First-principles data

When the aqueous cleavage of the B-O bond of B(OH)2-OH by H2O2 (keeping its O-O bond) (3 further explicit waters, etchant at 1 mol/L, associative path) is calculated with r2SCAN-D4/SMD//B3LYP-D4 (remark: this method missed its lab check; the change with temperature is unreliable), the per-bond log10 TST rate (rate in s⁻¹) for 1 M etchant at T = 80 °C is 4.4.
When the cleavage of the Si-N bond in Si(NH2)3-NH2 (Si3N4 cluster model) by aqueous HF in the presence of acetic acid (3 further explicit waters, etchant at 1 mol/L, its parts already together, associative path) is calculated with LC-ωPBE-D3(BJ)/SMD//B3LYP-D4 (remark: this method missed its lab check; the change with temperature is unreliable; ωB97M-V's Si-N barriers are far below those from measured etch rates), the log10 of the Eyring rate constant per bond (s⁻¹) at 80 °C and 1 M preassociated etchant is 6.4.
We ran r2SCAN-D4/SMD//B3LYP-D4 on the aqueous cleavage of the Si-H bond of Si(OSiH3)3-H (a cluster model of silicon's native oxide) by two HF (3 further explicit waters, etchant at 1 mol/L, its parts already together, associative path) (remark: this method missed its lab check; the change with temperature is unreliable) and found that its log10 of the Eyring rate constant per bond (s⁻¹) at 80 °C and 1 M preassociated etchant is 0.1.
We ran PBE0-D3(BJ)/SMD//B3LYP-D4 on OH⁻-mediated In–Sb bond scission in the InSb model cluster In(OH)2(H2O)-SbH2 in water (3 further explicit waters, etchant at 1 mol/L, hydrolysis) (remark: this method missed its lab check; the change with temperature is unreliable; the metal has fewer neighbors than in many solids, so may react far more easily than its film; the metal may hold too few waters; ωB97M-V's barriers on metals are below measured ones) and found that its per-bond log10 TST rate (rate in s⁻¹) for 1 M etchant at T = 80 °C is -6.4.
When the Si–O bond-breaking reaction Si(OH)3-OGe(OH)3 + F⁻ in water (SiGe oxide cluster model) (3 further explicit waters, etchant at 1 mol/L, associative path) is calculated with LC-ωPBE-D3(BJ)/SMD//B3LYP-D4 (remark: this method missed its lab check; the change with temperature is unreliable), the per-bond log10 TST rate (rate in s⁻¹) for 1 M etchant at T = 80 °C is 1.6.
When Si-Si bond oxidation in an aqueous medium with HO2⁻ as the oxidant (silicon represented by a Si(SiH3)2(OH)-SiH3 cluster) (2 further explicit waters, etchant at 1 mol/L, multistep oxidation) is calculated with LC-ωPBE-D3(BJ)/SMD//B3LYP-D4 (remark: this method missed its lab check; the change with temperature is unreliable), the per-bond log10 TST rate (rate in s⁻¹) for 1 M etchant at T = 80 °C is 5.0.
When the cleavage of the Si–Si bond in the Si cluster model Si(SiH3)2(OH)-SiH3 by aqueous F⁻ (6 further explicit waters, etchant at 1 mol/L, associative path) is calculated with LC-ωPBE-D3(BJ)/SMD//B3LYP-D4 (remark: this method missed its lab check; the change with temperature is unreliable; rough, as its top isn't a saddle), the per-bond log10 TST rate (rate in s⁻¹) for 1 M etchant at T = 80 °C is -0.8.
When the HF-promoted aqueous hydrolysis of the Si-Si bond of Si(SiH3)(OH)2-SiH3 (Si cluster model) (3 further explicit waters, etchant at 1 mol/L, direct path with no adduct) is calculated with LC-ωPBE-D3(BJ)/SMD//B3LYP-D4 (remark: this method missed its lab check; the change with temperature is unreliable), the per-bond log10 TST rate (rate in s⁻¹) for 1 M etchant at T = 80 °C is -5.6.